[EAM (force field)] tetragonal AgTi₂ (110) surface in I4/mmm, no. 139, 4.0-Å-thick slab: surface energy = 1.3 J/m2
[DFT-PBEsol] monoclinic PdSi₂Ti in P2₁/m, no. 11: lowest optical phonon at the zone centre (negative if imaginary) = 89.48 cm⁻¹
[WC] delafossite CoO₂Pd: density of states within about 0.4 eV of the Fermi level = 0.299 states/eV per atom
[revTPSS] InAlPSb in R3m, (11-20) surface, 6.4 Å film: ionization potential = 5.1 eV
[DFT-HSE06] rutile O₂Ti: computed band gap = 3.3 eV [observed: band gap = 3.0 eV (rutile, bulk)]
[LAK] orthorhombic HfN₂Zr in Pmma, no. 51 (remark: doubtful: it includes the strain energy of another functional's geometry): formation energy = -1.8 eV/atom
[DFT-PBEsol] Sn4GeS3Te2 in R3m, (010) surface, 4.2 Å film: surface energy = 0.2 J/m2
[DFT-r2SCAN] monoclinic BaN₈OSi₆ in Cm, no. 8, Ga replacing Si (Ga_Si) (next to 3 N and 1 O), 1/12 substitution: computed widest gap near the Fermi level = 4.429 eV, computed gap between filled and empty levels = 0.000 eV
[DFT-PBE] Ru in Fm-3m, neutral Ru interstitial, 27-atom cell: density of states within about 0.4 eV of the Fermi level = 0.925 states/eV per atom
[DFT-PBEsol] Al6P2AsSb3 in Pmm2, Ru substituting for Al (site 5 of 6), 1 in 24 (remark: doubtful): net spin moment of the cell = 0.995 μB
[DFT-PBE] hexagonal In₂Na (101̄1) surface in P6/mmm, no. 191, 13.8-Å-thick slab: mean distance to the nearest neighbour = 3.123 Å, distance between the film's outermost nuclei = 11.46 Å, shortest distance between two atoms = 2.993 Å
[DFT-PBE] cubic BiKTl₂ (110) surface in Fm3̄m, no. 225, 8.6-Å-thick slab: computed band gap = 0.0 eV